First-principles data

## Al2AuSc in P4/mmm, No. 123
r²SCAN results
colour CIELAB (L*): 78
colour CIELAB (a*): 3
colour CIELAB (b*): 1
colour CIELAB (C*): 3

## PtRhTa2 in P4/mmm, No. 123
r²SCAN results
volume: 15.8 Å³/atom

## YBa4SbO8 in Cmmm, No. 65
r²SCAN results
distance to the next valence band: 0.19 eV

## NpPS4 in I4_1/acd, No. 142
HSE results
theoretical band gap: 2.93 eV

## bismuth monosulfide (BiS) in Cm, No. 8
HSE results
theoretical band gap with spin-orbit coupling: 0.00 eV

## Pd6GeBi2 in Immm, No. 71
r²SCAN results
states at the Fermi level: 0.34 per eV per atom

## ScCsTe2 in R-3m, No. 166
r2SCAN shifted to the HSE06 gap+SOC results
refractive index at 589 nm (across c): 3.46
refractive index at 589 nm (along c): 2.91

## ReYRa2O6 in Fm-3m, No. 225
r²SCAN results
formation energy: -2.85 eV/atom

## Er3Ni19B10 in C2/m
r²SCAN results
electrons per atom (filled shells, Er 5d): 2.2
band centre from the Fermi level (filled shells, Er 5d): -3.58 eV
electrons per atom (filled shells, Ni 3d): 8.8
band centre from the Fermi level (filled shells, Ni 3d): -2.47 eV
electrons per atom (filled shells, B 2p): 2.8
band centre from the Fermi level (filled shells, B 2p): -4.68 eV

## Tl3TeCl7 in Cm
r2SCAN+rVV10 results
hole density of states mass: 3.8 m_e
effective density of valence states at 300 K: 1.9e+20 per cm³
distance to the next valence band: 0.01 eV

## LiSr2PtN2 in Pmmm
r²SCAN results
interband ε2 (3 eV): 6.1
interband ε2 (5 eV): 3.4

## Cu10Si3 in P6_3/m, No. 176
r²SCAN results
states at the Fermi level: 0.20 per eV per atom

## CrV3Hf2 in R-3m, No. 166
r²SCAN results
absorption of a small sphere in water (400 to 700 nm): 12 μm²/μm³
absorption of a small sphere in water (700 to 1350 nm): 3.8 μm²/μm³

## AgPd3La2Sb4 in P-4m2, No. 115
r²SCAN results
interband ε2 (3 eV): 11
interband ε2 (5 eV): 8.0

## Na2PbReCl8 in P2/m
HSE results
theoretical least direct gap: 2.37 eV

## Bi3Rh4MgSr2 in P-4m2, No. 115
r²SCAN results
states at Fermi level with spin-orbit coupling: 0.60 per eV per atom